3C-silicon carbide, substitutional boron on the carbon site neighboring a carbon vacancy defect, in its lowest form at each charge | hybrid DFT (HSE06) (remark: not checked against measurements) | lowest of the three principal elastic dipole components, charge +1, Fermi level pinned to the VBM (positive = lattice dilation): 3.2 eV | intermediate principal double-force moment of the defect (elastic dipole, positive = expansive), charge +1, Fermi level at the top of the valence band: 6.1 eV | maximum principal elastic dipole, charge +1, E$_{F}$ − E$_{VBM}$ = 0 (positive for expansion): 8.0 eV